Calculated properties

β-Ga2O3 (C2/m), As on Ga's site, octahedral Ga site, neutral, 1e20 defects/cm³, averaged over directions | HSE06 (partly with r2SCAN force constants) + T-matrix and Boltzmann transport (remark: the same calculation in r2SCAN missed its lab check) | κ$_L$ (300 K, defect mass perturbation only) 16.2 W/(m·K) | phonon thermal conductivity at 300 K with defect-induced force-constant changes but no mass difference 14.6 W/(m·K)
SiH3Cl adsorbed on Mo(321) | optB88-vdW//rev-vdW-DF2 (remark: the same calculation in rev-vdW-DF2 missed its lab check; some starts fell apart, so it may be short-lived) | E$_{ad}$ (negative = bound) -2.14 eV | formation energy (gas-phase references: SiH$_4$, HCl, H$_2$) -2.92 eV
NH$_2$/NH-terminated amorphous Si$_3$N$_4$ (4.3 NH$_2$/nm², 4.3 NH/nm²), reaction N-H* + MoOF4 → N-MoOF3* + HF at a full inhibitor layer of acetic acid (bound by AcOH + NH2* → C2H3O2* + NH3; 4.3 per nm²), less one molecule per cell,, 1.16 nm² surface unit cell, gas-phase pressure of 10 Pa | transition-state theory on r2SCAN+rVV10 (remark: not checked against measurements; its edge-sharing tetrahedra may be unusually reactive; one patch of a glass that a learned potential made; the slab has a lower form; with estimated vibrations) | Arrhenius activation energy E$_a$ with the adsorbed state as initial state, T = 400 °C 1.12 eV | log10 of the forward prefactor in s⁻¹ at 400 °C, with the adsorbed state as the initial state 13.2 | log10 k$_{fwd}$ (k$_{fwd}$ in s⁻¹, adsorbed reactant) at 400 °C 4.9 | log10 of the reverse rate constant in s⁻¹ at 400 °C 7.4 | Arrhenius desorption energy E$_{des}$ of the gaseous product, T = 400 °C 0.52 eV | log10 of the prefactor of desorption of the gaseous product in s⁻¹ at 400 °C 14.2
clean Pt(111), reaction Hf(NMe2)4 → Hf(NMe2)3* + NMe2* (Hf(NMe2)4 = tetrakis(dimethylamido)hafnium) at a full inhibitor layer of 3-hexyne (bound by hexyne → C6H9* + ½ H2; 3.0 per nm²), less one molecule per cell,, in-plane cell area 1.67 nm² | rev-vdW-DF2//r2SCAN+rVV10 (remark: not checked against measurements) | reaction energy with the products still adsorbed, referenced to the separated reactants 0.84 eV
Al(hfac)(CH3)2 adsorbed on Al-terminated θ-CuAl2(001), hfac: hexafluoroacetylacetonate | r2SCAN+rVV10//rev-vdW-DF2 (remark: the same calculation in rev-vdW-DF2 missed its lab check on binding energies) | harmonic ΔG$_{ads}$ at 200 °C, 10 Pa -1.03 eV | harmonic ΔG$_{ads}$ at 300 °C, 10 Pa -0.70 eV | harmonic ΔG$_{ads}$ at 400 °C, 10 Pa -0.38 eV
C-doped tetragonal HfO$_2$ (P42/nmc) with 6.25% of the cation sites substituted, relaxed lattice parameters and positions (zero stress), one Hf$_{30}$C$_2$O$_{64}$ SQS, no configurational averaging | r2SCAN+rVV10 (remark: the tetragonal cell is distorted, and is tetragonal only on average) | mean net Bader charge of C 2.36 e | mean net Bader charge of Hf 2.74 e | mean net Bader charge of O -1.36 e
SiO2 on the polar faces of 4H-SiC (model 4), C atom (bonded to 4 Si at 1.83 to 1.91 Å; 2.7 Å from the defect's centre; 1.4 Å into the 4H-SiC from the interface at the Si face (0001) of 4H-SiC) at a C dangling bond (backed by three Si, a C adatom on the hollow site) (charge -1; 0.4 Å into the amorphous SiO2 from the interface at the Si face (0001) of 4H-SiC) in a stack | HSE06 ΔSCF (remark: atoms' shifts narrowly missed their lab check; one small model of the interface) | change in the same atom's C 1s binding energy on introducing the defect -0.73 eV
a 5-layer stack of WSe2 in AbA CaC AbA BaB AbA stacking, sites lettered from the bottom, anions in capitals | r2SCAN+rVV10 (remark: not checked against measurements) | computed band-gap energy 1.2 eV
hydroxylated (101) face of α-cristobalite (SiO$_2$) bearing 4.9 Q³ silanols per nm², etch step (*O)3SiF + HBr(g) → (*O)2SiBrF + *OH (HBr breaking the Si-O back bond), A$_{cell}$ = 1.63 nm² | transition-state theory on HSE06-D3(BJ)//r2SCAN+rVV10 with a ωB97M-V cluster correction (remark: r2SCAN+rVV10 missed its lab check on barriers) | log₁₀[r(1 Torr, 25 °C)/s⁻¹] for reaction from the gas phase (r per free site) -18.2 | log₁₀[r(1 Torr, 250 °C)/s⁻¹] for reaction from the gas phase (r per free site) -9.5 | log₁₀[r(1 Torr, 600 °C)/s⁻¹] for reaction from the gas phase (r per free site) -4.8 | base-10 logarithm of the first-order rate constant in s⁻¹ for reaction of the adsorbed reactant at 25 °C -13.5 | base-10 logarithm of the first-order rate constant in s⁻¹ for reaction of the adsorbed reactant at 250 °C -2.6 | base-10 logarithm of the first-order rate constant in s⁻¹ for reaction of the adsorbed reactant at 600 °C 3.2
CHNH$_2$* dissociation into NH$_2$* + CH* on the silicon-terminated (210) surface of TiSi (b < c < a setting) | harmonic transition-state theory on rev-vdW-DF2 (remark: this method missed its lab check on barriers) | base-10 logarithm of the forward reaction rate constant in s⁻¹ at 200 °C 2.6 | base-10 logarithm of the forward reaction rate constant in s⁻¹ at 300 °C 4.6 | base-10 logarithm of the forward reaction rate constant in s⁻¹ at 400 °C 6.0 | log₁₀(k_−1/s⁻¹), reverse step, per site with θ = 1 for each reacting adsorbate, T = 300 °C 2.6
the aqueous cleavage of the Si-Si bond of Si(SiH3)(OH)2-SiH3 (a cluster model of silicon) by HF, 3 further explicit waters, etchant at 1 mol/L, associative path | r2SCAN-D4/SMD//B3LYP-D4 (remark: this method missed its lab check) | Δ‡G at 25 °C (greatest increase from the reactants or any preceding local minimum) 69.5 kJ mol⁻¹ | lg(k/s⁻¹) per bond from Eyring theory at 25 °C and c(etchant) = 1 mol/L 0.6
cleavage of the Si–Si bond in the Si cluster model Si(SiH$_3$)$_2$(OH)-SiH$_3$ by HF in water, 1 further explicit water, etchant at 1 mol/L, associative path | DLPNO-CCSD(T)/CBS//B3LYP-D4 plus ωB97M-V/SMD solvation (remark: this method missed its lab check; the change with temperature is unreliable; a lower path may exist) | lg(k/s⁻¹) per bond from Eyring theory at 80 °C and c(etchant) = 1 mol/L -10.7
Ti adatom on freestanding monolayer 1T-PtS$_2$ | r2SCAN+rVV10 (remark: the same atoms are lower as another defect; not checked against measurements) | q = 0 formation energy w.r.t. hcp Ti -0.12 eV
krypton–tellurium neutral-atom pair in isolation, lowest electronic state found, unrestricted calculation | scalar-relativistic r2SCAN | expectation value of the total spin-squared operator S² at r = 1.3 Å 0.00 | expectation value of the total spin-squared operator S² at r = 1.4 Å 0.00 | expectation value of the total spin-squared operator S² at r = 1.5 Å 0.00 | expectation value of the total spin-squared operator S² at r = 1.6 Å 0.00 | expectation value of the total spin-squared operator S² at r = 1.8 Å 0.00 | expectation value of the total spin-squared operator S² at r = 2 Å 0.00
the reaction SiN(C(CH3)(NCH(CH3)2))(CH(CH3)2)* → iPr-amd* + Si* on Si-terminated CoSi2(111), iPr-amd: N,N'-diisopropylacetamidinate | optB88-vdW//rev-vdW-DF2 (remark: not checked against measurements) | energy of reaction with all species adsorbed separately 0.55 eV
O-site vacancy at the (010)-plane 180° domain wall in Pca2₁ orthorhombic HfO$_2$, defect with charge +1 at (0.25, 0.75, 0.25) of the nonpolar parent unit cell, 3-coordinate oxygen site, one per 53 Å² of a Pbca-like wall that reverses the tetragonal pattern and keeps the polar layers in register | LDA on r2SCAN+rVV10 geometries (remark: not checked against measurements; uncorrected for its images' field, which can attract the wall) | trapping energy of the defect at the domain wall, positive if attractive 0.002 eV | abs(E$_{domain}$ 1 − E$_{domain}$ 2) of the defect 0.000 eV